DFT results

PBEsol ΔSCF on r²SCAN+rVV10 geometries run on distorted form of the adsorbate-free c-TaN(100) surface, Si atom (in C3H9Si; bonded to 3 C, and to N of the surface) of reacted SiMe3(NMe2) (split into C3H9Si (on N) and C2H6N (on Ta)), coverage 0.65 per nm² (remark: its lab check passed, but had no case like this; the thin slab distorts; the surface is metastable, as it has a lower form; the slab is probably too thin, so it may be 0.4 eV off; other products may be lower) finished: Fermi-referenced Si 2p3/2 XPS binding energy calibrated to a single measured peak = 101.29 eV
DFT (r2SCAN) run on HfN (Fm-3m), Ag migration by the interstitial mechanism finished: net atomic charge of Ag from Bader analysis, lowest-energy state = -1.11 e, magnetic moment of Ag in the lowest-energy state = 0.0 μB, ΔV_rel (ground state) = 27.6 Å^3, closest Ag-N contact in the lowest-energy structure = 2.03 angstrom, closest Ag-Hf contact in the lowest-energy structure = 2.44 angstrom
r²SCAN+rVV10 with HSE06 band edges run on orthorhombic germanium monoselenide, ruthenium in an interstitial position (Ruᵢ) (remark: a lower state may be missing; a charge may not be stable) finished: zero-phonon energy for hole capture at a centre of charge -1 = 0.76 eV
LC-ωPBE-D3(BJ)/SMD//B3LYP-D4 run on cleavage of the Si–H bond in the SiGe cluster model Si(GeH₃)₂(OH)–H by HF in aqueous solution, 3 further explicit waters, etchant at 1 mol/L, associative path (remark: this method missed its lab check) finished: activation free energy at 25 °C (largest rise from the reactants or any earlier minimum) = 72.2 kJ/mol, log10 of the per-bond transition state theory rate in s⁻¹ at 25 °C in 1 M etchant = 0.1
r²SCAN-D4//ωB97X-D3(BJ) run on gas-phase dissociative electron attachment e⁻ + OPh → Ph + O⁻, parent molecule: phenoxyl radical (remark: not checked against measurements) finished: minimum energy thermochemically required for the reaction at 0 K = 3.98 eV
HSE06 on r²SCAN geometries run on silicon (Fd-3m, No. 227), Sn substituting for Si at the interstitial-type Frank partial, Burgers vector 1/3⟨111⟩, line along ⟨110⟩, fault plane (111), core structure: 5/7 ring, with every atom fourfold, one defect per 15.4 Å of line (remark: not checked against measurements) finished: most stable charge state at the dislocation core with the Fermi level at mid-gap = 0.00 e, most stable charge state in the bulk with the Fermi level at mid-gap = 0.00 e
scalar-relativistic r²SCAN run on an isolated pair of neutral B and Sr atoms, lowest electronic state found, spin-unrestricted finished: number of spin-up minus spin-down electrons with the atoms 0.9 Å apart = 1, number of spin-up minus spin-down electrons with the atoms 1 Å apart = 1, number of spin-up minus spin-down electrons with the atoms 1.1 Å apart = 1, number of spin-up minus spin-down electrons with the atoms 1.2 Å apart = 1, number of spin-up minus spin-down electrons with the atoms 1.3 Å apart = 1, number of spin-up minus spin-down electrons with the atoms 1.4 Å apart = 1
rev-vdW-DF2//r²SCAN+rVV10 run on AlF₃ (amorphous), reaction AlBr* + F* + HBr(g) → AlBr2* + HF(g) at a top Al atom (originally bonded to 5 F), 1.39 nm² cell (remark: not checked against measurements; one site of one small amorphous model) finished: ligand-uptake reaction energy = 0.48 eV
DFT (r2SCAN) run on interstitial C at the Σ5 (310)[001] symmetric tilt grain boundary in fluorite CoSi2, 1.12 solute atoms per nm² (remark: a lower structure may exist) finished: shortest carbon-silicon distance = 1.89 angstrom, shortest carbon-cobalt distance = 2.10 angstrom, C solute Bader net charge = -2.24 e, increase in normal expansion over the pure, solute-free grain boundary = 0.02 angstrom
harmonic transition-state theory on r²SCAN+rVV10//rev-vdW-DF2 run on CH₃OH* + O* → CH₃O* + OH* step on the (0001) surface of Ru (remark: the same calculation in rev-vdW-DF2 missed its lab check on barriers) finished: log10 of the forward rate constant in site⁻¹ s⁻¹ at 200 °C and unit coverages = 7.8, log10 of the forward rate constant in site⁻¹ s⁻¹ at 300 °C and unit coverages = 8.6, log10 of the forward rate constant in site⁻¹ s⁻¹ at 400 °C and unit coverages = 9.1, log10(k_rev/s⁻¹) at 300 °C, per site at unit coverages = 9.0
r²SCAN+rVV10 on rescaled r²SCAN geometries run on copper dialuminide (I4/mcm, No. 140), hydrogen in an interstitial position (Hᵢ), another low site, H next to 2 Al, 1.40 Å from the nearest ideal Al site (remark: not checked against measurements) finished: ZPE-uncorrected site energy measured from the r2SCAN-preferred hydrogen site (2-fold coordinated by aluminum) = 0.00 eV
hybrid DFT (HSE06) run on lutetium-doped wurtzite AlN (41.7% of cation sites), stress-free, one quasi-random Al28Lu20N48 cell (remark: the same calculation in r2SCAN+rVV10 missed its lab check) finished: electromechanical coupling factor kt² = 19.7 %